Calculated properties

zircon-type neodymium chromate(V) by r2SCAN meta-GGA → density 5.03 g/cm3, energy relative to competing phases -11 meV per atom
tetragonal InCu2BSe4 (space group I-42m) by r2SCAN meta-GGA → density 5.80 g/cm3, energy relative to competing phases 46 meV per atom, energy of cohesion 3.66 eV atom⁻¹